First-principles data

Within DFT (r2SCAN), FeGaAl [I4mm] is found to have a density ρ of 6.53 g/cm³, an E_hull (compound itself excluded from the hull) of 68 meV atom⁻¹, a cohesion energy of 3.82 eV per atom and a DOS(E_F) of 0.03 per eV per atom. Rb₂GeTeO₆ [Fm3̄m, #225] was studied in DFT (r2SCAN), where its density ρ equals 6.38 g/cm³, its E_hull (compound itself excluded from the hull) equals 299 meV atom⁻¹, its cohesion energy equals 3.79 eV per atom and its DOS(E_F) equals 0.19 per eV per atom. In the lab, Fe2Si (phase not stated) shows a density of 7 g/cm³. Within DFT (r2SCAN), diiron silicide (Fe₂Si) [P3̄m1, #164] is found to have a density ρ of 7.33 g/cm³, an E_hull (compound itself excluded from the hull) of 28 meV atom⁻¹, a cohesion energy of 4.87 eV per atom and a DOS(E_F) of 0.27 per eV per atom. Ti₄CO [Imma, #74] was studied in DFT (r2SCAN), where its density ρ equals 4.83 g/cm³, its E_hull (compound itself excluded from the hull) equals 79 meV atom⁻¹, its cohesion energy equals 6.17 eV per atom and its DOS(E_F) equals 0.59 per eV per atom. Within r²SCAN+rVV10, SbTeSe₃ [P1̄, #2] is found to have a density ρ of 5.72 g/cm³, an E_hull (compound itself excluded from the hull) of 55 meV atom⁻¹ and a cohesion energy of 2.78 eV per atom. Within r²SCAN+rVV10, ZrAsS [Immm] is found to have a density ρ of 5.73 g/cm³, an E_hull (compound itself excluded from the hull) of -54 meV atom⁻¹, a cohesion energy of 5.49 eV per atom and a DOS(E_F) of 0.19 per eV per atom. Within DFT (r2SCAN), CuSbSe [Pmn2₁, #31] is found to have a density ρ of 6.84 g/cm³, an E_hull (compound itself excluded from the hull) of 62 meV atom⁻¹, a cohesion energy of 3.09 eV per atom and a DOS(E_F) of 0.34 per eV per atom. Within DFT (r2SCAN), CuInTeS [Cc, #9] is found to have a density ρ of 5.53 g/cm³, an E_hull (compound itself excluded from the hull) of 26 meV atom⁻¹ and a cohesion energy of 3.35 eV per atom.